DFT results

diamond cubic Si (space group Fd-3m), vacancy of Si next to a vacancy of Si, net spin 1 μB at charge -1 and 0 μB at charge -2 / DD-r²SCAN (remark: the spin is unsure; may be a broken-symmetry spin state) / configuration-coordinate difference ΔQ between the q = -1 and q = -2 equilibrium geometries: 3.04 amu^½ Å / ΔR_max between charge states -1 and -2: 0.25 Å
V_Si near the SiO2/Si(001) interface, model 3, 0.6 Å into the Si from interface 2, at a site bonded to 2 O + 2 Si / HSE06 hybrid DFT (remark: one site in one model; one charge is only metastable; includes a wider rearrangement of the stack; not converged with the cell's size; this method missed its lab check; includes rebonding) / configuration-coordinate difference ΔQ between the 0 and -2 charge states: 7.7 amu^½ Å
monoclinic O2Zr, aluminum replacing zirconium, net spin moment: 2 μB for charge +1, 1 μB for charge 0 / r2SCAN meta-GGA (remark: the same atoms are lower as another defect) / configuration-coordinate difference ΔQ between the q = +1 and q = 0 equilibrium geometries: 1.92 amu^½ Å / ΔR_max between charge states +1 and 0: 0.14 Å
monoclinic HfO2, cobalt replacing hafnium, spin-polarized, total moment 3 μB at charge state +2 and 2 μB at charge state +1, not the lowest-energy structure but a metastable one at charge state +1 / HISS (remark: the same atoms are lower as another defect; the spin is unsure) / configuration-coordinate difference ΔQ between the q = +2 and q = +1 equilibrium geometries: 3.73 amu^½ Å / ΔR_max between charge states +2 and +1: 0.19 Å
4H-CSi (space group No. 186), fluorine replacing carbon, cubic-like C lattice site (k), N↑ − N↓ = 1 at charge 0 and 0 at charge -1 (moments in μB), local-minimum but not lowest-energy structure at charge -1 / HSE06 hybrid DFT / configuration-coordinate difference ΔQ between the q = 0 and q = -1 equilibrium geometries: 1.27 amu^½ Å / ΔR_max between charge states 0 and -1: 0.19 Å
AsGa, silicon–vacancy defect pair (Si_Ga–v_As), net spin moment: 1 μB for charge +1, 0 μB for charge 0 / HSE06 hybrid DFT (remark: one charge is never the lowest (negative U)) / configuration-coordinate difference ΔQ between the q = +1 and q = 0 equilibrium geometries: 2.76 amu^½ Å / ΔR_max between charge states +1 and 0: 0.26 Å
alpha-quartz SiO2 (space group P3221), vacancy of O, net spin 1 μB at charge +1 and 0 μB at charge 0, in a metastable form at charge +1 / HISS (remark: one charge is never the lowest (negative U)) / configuration-coordinate difference ΔQ between the q = +1 and q = 0 equilibrium geometries: 2.82 amu^½ Å / ΔR_max between charge states +1 and 0: 0.30 Å
oxygen vacancy (V_O) close to the interface between amorphous Al2O3 and amorphous In3GaZn2O8, a-In3GaZn2O8 side, 5.4 Å from interface 1, local coordination 3 In + 1 Zn / HSE06 hybrid DFT (remark: one site in one model; one charge is only metastable; the glass itself may hold the carrier; a nearby site is lower; a lower state of another sort isn't counted; not converged with the cell's size; a lower structure may be missing; this method missed its lab check; includes rebonding) / configuration-coordinate difference ΔQ between the +2 and 0 charge states: 16.1 amu^½ Å
α-Al2O3 (space group No. 167), palladium replacing aluminum, net spin moment: 1 μB for charge -2, 0 μB for charge -3 / HISS / configuration-coordinate difference ΔQ between the q = -2 and q = -3 equilibrium geometries: 5.81 amu^½ Å / ΔR_max between charge states -2 and -3: 0.53 Å
diamond-cubic Ge (space group Fd-3m), vacancy of Ge, net spin 2 μB at charge -2 and 1 μB at charge -3 / DD-r²SCAN (remark: the spin is unsure) / configuration-coordinate difference ΔQ between the q = -2 and q = -3 equilibrium geometries: 2.09 amu^½ Å / ΔR_max between charge states -2 and -3: 0.08 Å
InP, iridium replacing indium, net spin moment: 0 μB for charge +2, 1 μB for charge +1 / HSE06 hybrid DFT / configuration-coordinate difference ΔQ between the q = +2 and q = +1 equilibrium geometries: 2.46 amu^½ Å / ΔR_max between charge states +2 and +1: 0.12 Å
beta-N4Si3, chromium replacing silicon, net spin moment: 1 μB for charge +1, 2 μB for charge 0 / HISS / configuration-coordinate difference ΔQ between the q = +1 and q = 0 equilibrium geometries: 0.85 amu^½ Å / ΔR_max between charge states +1 and 0: 0.08 Å
interstitial H near the interface of amorphous SiO2 on amorphous InGaZnO4, 6.0 Å into the amorphous InGaZnO4 from interface 2, bonded to 1 O at charge +1, bonded to 1 In + 1 Zn at charge -1 / HSE06 hybrid DFT (remark: one site in one model; one charge is only metastable; not converged with the cell's size; this method missed its lab check; includes rebonding) / configuration-coordinate difference ΔQ between the +1 and -1 charge states: 16.4 amu^½ Å
InGaZnO4 (space group P2/m), interstitial F, with its cations ordered, net spin 3 μB at charge +2 and 2 μB at charge +1, in a metastable form at charge +1 / DD-r²SCAN (remark: the same atoms are lower as another defect) / configuration-coordinate difference ΔQ between the q = +2 and q = +1 equilibrium geometries: 3.73 amu^½ Å / ΔR_max between charge states +2 and +1: 0.28 Å
OZn, nitrogen replacing oxygen, net spin moment: 2 μB for charge +3, 1 μB for charge +2 / r2SCAN meta-GGA (remark: one charge is never the lowest (negative U); one charge would lose its carrier to a band) / configuration-coordinate difference ΔQ between the q = +3 and q = +2 equilibrium geometries: 3.48 amu^½ Å / ΔR_max between charge states +3 and +2: 0.19 Å
an O vacancy near the interface of SiO2 on Si0.75Ge0.25(110) strained to Si, 0.6 Å into the amorphous SiO2 from interface 2, at a site bonded to 2 Si / HSE06 hybrid DFT (remark: one site in one model; one charge is only metastable; not converged with the cell's size; this method missed its lab check; includes rebonding) / configuration-coordinate difference ΔQ between the +2 and 0 charge states: 15.2 amu^½ Å
hexagonal La2O3 (space group No. 164), aluminum replacing lanthanum, net spin moment: 1 μB for charge +1, 0 μB for charge 0 / DD-r²SCAN / configuration-coordinate difference ΔQ between the q = +1 and q = 0 equilibrium geometries: 3.58 amu^½ Å / ΔR_max between charge states +1 and 0: 0.23 Å
interstitial H atom in the vicinity of the a-Al2O3/a-InGa3Zn2O8 interface, amorphous InGa3Zn2O8 layer, 1.3 Å away from interface 2, bonded to 1 oxygen when the charge is +1, and to 1 gallium and 1 indium when it is -1 / HSE06 hybrid DFT (remark: one site in one model; one charge is only metastable; this method missed its lab check; includes rebonding) / configuration-coordinate difference ΔQ between the +1 and 0 charge states: 8.2 amu^½ Å
HfO4Zr (space group No. 7), platinum replacing hafnium, spin-polarized, total moment 1 μB at charge state -1 and 0 μB at charge state -2, not the lowest-energy structure but a metastable one at charge state -2 / DD-r²SCAN / configuration-coordinate difference ΔQ between the q = -1 and q = -2 equilibrium geometries: 4.04 amu^½ Å / ΔR_max between charge states -1 and -2: 0.63 Å
V_O near the interfaces of a Hf0.5Zr0.5O2/SiO2 bilayer on Si(001), 0.1 Å into the amorphous Hf0.5Zr0.5O2 from interface 3, the second interface of SiO2 with Hf0.5Zr0.5O2, at a site bonded to 1 Si + 1 Zr / HSE06 hybrid DFT (remark: one site in one model; a metastable level; a lower structure may be missing; this method missed its lab check; includes rebonding) / configuration-coordinate difference ΔQ between the +2 and +1 charge states: 15.8 amu^½ Å
GaN, silicon–vacancy defect pair (Si_Ga–v_N), net spin moment: 0 μB for charge +2, 1 μB for charge +1 / HISS (remark: the pair isn't bound at some charges) / configuration-coordinate difference ΔQ between the q = +2 and q = +1 equilibrium geometries: 2.60 amu^½ Å / ΔR_max between charge states +2 and +1: 0.15 Å
zinc-blende SiGe (space group F-43m), Mn on Si's site, an ordered alloy, net spin 2 μB at charge +1 and 3 μB at charge 0 / r2SCAN meta-GGA (remark: may be a broken-symmetry spin state; one charge would lose its carrier to a band) / configuration-coordinate difference ΔQ between the q = +1 and q = 0 equilibrium geometries: 0.55 amu^½ Å / ΔR_max between charge states +1 and 0: 0.02 Å
H interstitial (H_i) near the interface, nitrided SiO2 on 4H-SiC polar faces, 1.0 Å into the amorphous SiO2 from interface 2, the C face, (000-1), of 4H-SiC against nitrided SiO2, bonded to 1 O at charge +1, bonded to 1 O at charge -1 / HSE06 hybrid DFT (remark: one site in one model; the H stays a proton, with its electrons on the stack's own atoms; this method missed its lab check; includes rebonding) / configuration-coordinate difference ΔQ between the +1 and 0 charge states: 7.5 amu^½ Å